Simulation summary

When interstitial O at the coincidence interface of B20 CoSi(001) with O-terminated α-quartz SiO2(0001) (one solute atom per 1.54 nm², matched at 8:7 surface cells, rotated by 0°, SiO2 strained by 2.9% and 1.8%) is calculated with DFT-PBEsol (remark: not checked against measurements; an idealized interface, with no sites tried inside the SiO2; the partner has distorted; the host has moments that may be an artifact; the interface was relaxed in a higher electronic state), the E_seg at the most stable site, relative to a bulk CoSi interstitial site (negative = bound) is -3.87 eV.
We ran rev-vdW-DF2 on interstitial C at the coincidence interface of B20 CoSi(001) with two sheets of graphene (one solute atom per 0.77 nm², matched at 4:15 surface cells, rotated by 15°, graphene strained by 0.8% and -3%) (remark: not checked against measurements; an idealized interface, with no sites tried inside the graphene; the interface was relaxed in a higher electronic state) and found that its E_seg at the most stable site, relative to a bulk CoSi interstitial site (negative = bound) is -2.34 eV.